Simulation summary

[DFT-r2SCAN] D88 Zr5Si3: formation energy = -0.87 eV/atom; vs experiment: formation enthalpy = -138 kcal/mol (298 K)
[DFT-r2SCAN] HfFe3 intermetallic in P3m1: net magnetic moment = 1.60 μB/atom
[r²SCAN+rVV10] orthorhombic InS, (130) facet: surface energy = 0.71 J/m2
[DFT-r2SCAN] C54 TiGe2 in Fddd, (311) surface (remark: on (311), O next to Ti, H to Ge and Ti): barrier to splitting adsorbed H2O in r2SCAN = 0.55 eV, transition-state energy for splitting H2O in r2SCAN = -0.495 eV
[DFT-r2SCAN] NiPd3 in Pm-3m: density = 11.20 g/cm³, energy above competing phases = 51 meV/atom, cohesive energy = 4.21 eV/atom, states at Fermi level = 1.29 per eV per atom
[evGW0 from r²SCAN] TcAs4 (technetium arsenide) in P-1: least direct gap by evGW0 = 0.59 eV
[r²SCAN+rVV10] Ga4CdSb4Se in Cm, (11-4) facet: semilocal ionisation energy = 4.80 eV, semilocal electron affinity = 4.29 eV
[DFT-r2SCAN] Pd5ZnS (palladium zinc sulfide) in P4/mmm: formation energy = -0.36 eV/atom
[DFT-HSE06] Ca2PN3 in Cmce: formation energy = -1.18 eV/atom
[DFT-r2SCAN] TiTa5C6 (titanium tantalum carbide) in C2/m: bulk modulus = 327 GPa
[DFT-HSE06] BaCeI6 (barium cerium iodide) in P-31c: calculated least direct gap = 1.84 eV, calculated band gap with spin-orbit coupling = 1.53 eV
[r²SCAN+rVV10] AuSi (gold silicide) in Pnma, (111) facet: surface energy = 0.90 J/m2
[DFT-PBEsol] Tm2TiO5 (thulium titanium oxide) in Pnma: energy to lift an f electron into the empty bands, in the Hubbard-I limit = 6.4 eV
[DFT-HSE06] LiCaAlN2 (lithium calcium aluminum nitride) in P21/c: calculated band gap = 4.02 eV
[DFT-r2SCAN] HfPt4Zn3 intermetallic in I4/mmm: volume = 15.2 Å³/atom
[HSE06+MBD-FI (on r²SCAN+rVV10's structures)] CrSiTe3 in R-3, scheme: MBD-FI, parts: layers: exfoliation energy in HSE06+MBD-FI = 15.8 meV/Å²